DFT results

1. amorphous InGaZnO4, Ga atom (bonded to 4 O; 3.63 Å from the defect) at an O vacancy (charge 0; the missing O was bonded to 1 In and 3 Zn; nearest metals Zn at 1.6 Å, In at 1.7 Å, Zn at 1.8 Å, Zn at 2.8 Å and Zn at 3.3 Å): HSE06 on r²SCAN geometries (remark: such values missed their lab check; a learned potential made the glass; includes a lasting rearrangement of the glass) ⁷¹Ga quadrupole coupling constant (C_Q) 13.9 MHz